DFT results

[r2SCAN] Ca2HfTiP4 (P2/m): cell volume per atom = 20.2 A^3/atom
[r2SCAN] Gd₄Au₂O₉ (Pbcn): effective hole mass along the crystallographic c axis = 3.3 mₑ, a-axis hole mass mh,a = 5.6 mₑ, effective hole mass parallel to b = 28 mₑ
[r2SCAN+rVV10] BaSrIrSi (R3m): average Bader volume of Ba = 38.8 Å^3, average Bader volume of Sr = 41.3 Å^3, average Bader volume of Ir = 32.3 Å^3, average Bader volume of Si = 18.8 Å^3
[r2SCAN] Y2PtAl6Si4 (R-3m): number of electrons in occupied 4d states per Y atom = 2.1, normalized first moment of the occupied Y 4d projected density of states about EF = -2.97 eV, number of electrons in occupied 5d states per Pt atom = 9.0, normalized first moment of the occupied Pt 5d projected density of states about EF = -4.84 eV, number of electrons in occupied 3p states per Al atom = 2.0, normalized first moment of the occupied Al 3p projected density of states about EF = -4.56 eV
[r2SCAN+rVV10] TlAgTeO₃ (Iba2): C11 = 51.5 GPa, C12 = 23.1 GPa, C13 = 22.7 GPa, C22 = 62.5 GPa, C23 = 21.3 GPa, C33 = 44.8 GPa
[r2SCAN] Cu8Au (I4/mmm): theoretical electronic band gap Eg with SOC included = 0.00 eV
[HSE06] C₄H₅O₃F₃ (C2): theoretical minimum direct band gap = 7.04 eV, theoretical electronic band gap Eg with SOC included = 6.97 eV
[r2SCAN] LiCaSi₂ (Pnma): shortest Si–Si distance = 2.35 Å, nearest-neighbour Li–Si distance = 2.65 Å, nearest-neighbour Ca–Si distance = 3.08 Å
[r2SCAN] Sc₅Ni₄Rh (P4/mmm): reflectance at 450 nm = 35 %, reflectance at 550 nm = 33 %, reflectance at 633 nm = 44 %, reflectance at 650 nm = 47 %
[r2SCAN] Mg₆Pd₂Sn (Immm), tin-119 Mössbauer spectra: average Mössbauer isomer shift (IS) referenced to CaSnO₃ or SnO₂ = 1.96 mm/s
[HSE06] Li₈Sb₂Po (Immm): theoretical band gap = 1.42 eV
[r2SCAN] cesium-intercalated graphite (CsC₈) (P6₂22): G = 70.3 GPa, Young's modulus = 172 GPa, Poisson's coefficient ν = 0.22, ρ = 2.99 g/cm³, bulk modulus (K) = 49.8 GPa, universal elastic anisotropy (AU) = 59